First-principles data

## Ni<sub>3</sub>Sr<sub>2</sub>O<sub>8</sub> (space group R-3m)
r2SCAN+rVV10 results
density: 5.08 g/cm³
energy above competing phases: 151 meV/atom
cohesive energy: 4.80 eV/atom

## PaCeRa<sub>2</sub>O<sub>6</sub> (space group C2/m)
r²SCAN results
density: 8.37 g/cm³
energy above competing phases: -82 meV/atom
cohesive energy: 6.55 eV/atom

## InLiCs<sub>2</sub>F<sub>6</sub> (space group P6<sub>3</sub>mc)
r²SCAN results
density: 4.90 g/cm³
energy above competing phases: 15 meV/atom
cohesive energy: 4.07 eV/atom

## TlSbS<sub>2</sub> (space group R-3m)
r2SCAN+rVV10 results
density: 6.36 g/cm³
energy above competing phases: 45 meV/atom
cohesive energy: 3.20 eV/atom
experiment: TlSbS2 (weissbergite, P-1): density 5.79 g/cm³

## GeH<sub>2</sub>Br<sub>2</sub> (space group C2/c)
rev-vdW-DF2 results
density: 3.15 g/cm³

## Hf<sub>4</sub>AsTe<sub>3</sub> (space group P-6m2)
r²SCAN results
density: 10.79 g/cm³
energy above competing phases: 67 meV/atom
cohesive energy: 5.23 eV/atom
states at Fermi level: 0.46 per eV per atom

## Ni<sub>3</sub>W<sub>2</sub>Si Laves phase
r²SCAN results
density: 13.17 g/cm³
energy above competing phases: -12 meV/atom
cohesive energy: 6.06 eV/atom
states at Fermi level: 0.66 per eV per atom

## Ti<sub>3</sub>Co<sub>3</sub>SbTe<sub>3</sub> (space group R3m)
r2SCAN+rVV10 results
density: 7.03 g/cm³
energy above competing phases: 4 meV/atom
cohesive energy: 4.63 eV/atom

## CdKCl<sub>3</sub> (space group Pnma)
PBE results
density: 3.13 g/cm³
energy above competing phases: -9 meV/atom
cohesive energy: 2.68 eV/atom
experiment: density 3.33 g/cm³ (E24)

## TiNiSi-type SnPtLa
PBEsol results
density: 10.71 g/cm³
states at Fermi level: 0.76 per eV per atom

## In<sub>2</sub>GdNaBr<sub>6</sub> (space group C2)
r²SCAN results
density: 3.86 g/cm³
energy above competing phases: 22 meV/atom
cohesive energy: 3.28 eV/atom

## Mg<sub>4</sub>LaSi<sub>3</sub> (space group P4/mmm)
r²SCAN results
density: 3.11 g/cm³
energy above competing phases: 39 meV/atom
cohesive energy: 3.46 eV/atom
states at Fermi level: 0.28 per eV per atom

## Ti<sub>2</sub>EuLiO<sub>6</sub> (space group R3)
r²SCAN results
density: 4.79 g/cm³
energy above competing phases: 45 meV/atom
cohesive energy: 6.17 eV/atom

## VTiNaF<sub>6</sub> (space group P1)
r2SCAN+U results
density: 3.21 g/cm³
energy above competing phases: 40 meV/atom

## SnHf<sub>2</sub>O<sub>6</sub> (space group Pca2<sub>1</sub>)
r²SCAN results
density: 8.69 g/cm³
energy above competing phases: 25 meV/atom
cohesive energy: 6.80 eV/atom

## MoSi<sub>2</sub>N<sub>4</sub> (space group P6<sub>3</sub>/mmc)
r2SCAN+D4 results
density: 4.86 g/cm³

## LiTaIrGa (space group F-43m)
r²SCAN results
density: 13.05 g/cm³
energy above competing phases: -103 meV/atom
cohesive energy: 5.53 eV/atom

## NaF (space group Pm-3m)
r²SCAN results
density: 3.20 g/cm³
energy above competing phases: 143 meV/atom
cohesive energy: 3.79 eV/atom
experiment: NaF (Fm-3m): cohesive energy 760 kJ/mol, or 3.94 eV per atom (atomization energy of the solid, per formula unit); NaF (villiaumite, cubic, Fm-3m): density 2.79 g/cm³

## CoCuF<sub>6</sub> (space group P2<sub>1</sub>/c)
r2SCAN+U results
density: 4.16 g/cm³
energy above competing phases: 4 meV/atom

## ZrLa<sub>2</sub>N<sub>2</sub>S<sub>2</sub> (space group I4/mmm)
r2SCAN+rVV10 results
density: 5.75 g/cm³
energy above competing phases: 22 meV/atom
cohesive energy: 6.50 eV/atom

## PaAcO<sub>4</sub> (space group C2/c)
r²SCAN results
density: 9.43 g/cm³
cohesive energy: 7.41 eV/atom

## Na5Co2F12 (space group R3)
r2SCAN+U results
density: 3.06 g/cm³
energy above competing phases: 18 meV/atom

## CH<sub>4</sub>O<sub>2</sub>Se (space group P2<sub>1</sub>)
r2SCAN+D4 results
density: 2.41 g/cm³
energy above competing phases: 332 meV/atom

## InMnO<sub>3</sub> (space group Cc)
r²SCAN results
density: 6.41 g/cm³
cohesive energy: 4.74 eV/atom
states at Fermi level: 0.05 per eV per atom

## PbGe<sub>2</sub>O<sub>6</sub> (space group C2/m)
r²SCAN results
density: 7.33 g/cm³
energy above competing phases: 42 meV/atom
cohesive energy: 4.57 eV/atom

## FeSmSrO<sub>4</sub> (space group Aem2)
r2SCAN+U results
density: 6.43 g/cm³
energy above competing phases: 22 meV/atom

## Zr<sub>2</sub>TeBr<sub>6</sub> (space group C2/m)
r2SCAN+rVV10 results
density: 4.52 g/cm³
energy above competing phases: 24 meV/atom
cohesive energy: 4.07 eV/atom

## BaCN2 (space group I4/mcm)
r²SCAN results
density: 4.51 g/cm³
energy above competing phases: -444 meV/atom
cohesive energy: 5.75 eV/atom
experiment: BaCN2 (orthorhombic, Pn21a or Pnma): density 3.11 g/cm³ (single crystal, X-ray density, X-ray diffraction)

## Ag2WTe4 (space group I-42m)
r2SCAN+rVV10 results
density: 6.92 g/cm³
energy above competing phases: 113 meV/atom
cohesive energy: 3.51 eV/atom

## TaTiAlO<sub>6</sub> (space group P2)
r²SCAN results
density: 6.39 g/cm³
cohesive energy: 6.91 eV/atom

## Sr2NI (space group R-3m)
r²SCAN results
density: 4.86 g/cm³
energy above competing phases: -68 meV/atom
cohesive energy: 3.71 eV/atom

## Bi<sub>2</sub>C<sub>43</sub>O<sub>9</sub> (space group P3)
r2SCAN+rVV10 results
density: 3.42 g/cm³
energy above competing phases: 16 meV/atom
cohesive energy: 7.07 eV/atom
states at Fermi level: 0.00 per eV per atom